Calculated properties

Task: estimate the GGA-PBEsol result for hexagonal PtIrMg4Si2 (space group P-6m2) (lattice fixed to that of Mg4IrPtAl2).
Answer: ab-plane electron-phonon resistivity at room temperature 7.091 μΩ·cm, EPC constant λ 0.184 and electron MFP at room temperature 21.37 nm

Q: What does GGA-PBEsol give for rhombohedral Sr4Ca (space group R-3m) (lattice fixed to that of BaSr4) (remark: doubtful)?
A: The ab-plane electron-phonon resistivity at room temperature is 48.34 μΩ·cm, the ρph(300 K) along c is 41.67 μΩ·cm, the EPC constant λ is 0.222 and the electron MFP at room temperature is 12.38 nm.

Task: estimate the r2SCAN meta-GGA result for rhombohedral W3V2Zr2 (space group R-3m).
Answer: ab-plane electron-phonon resistivity at room temperature 43.74 μΩ·cm, ρph(300 K) along c 38.41 μΩ·cm, EPC constant λ 0.765 and electron MFP at room temperature 2.627 nm

Q: What does r2SCAN meta-GGA give for trigonal Al2TaTi3C2 (space group P3m1) (lattice fixed to that of Ti3TaIn2C2)?
A: The ab-plane electron-phonon resistivity at room temperature is 22.85 μΩ·cm, the ρph(300 K) along c is 69.62 μΩ·cm, the EPC constant λ is 0.246 and the electron MFP at room temperature is 9.187 nm.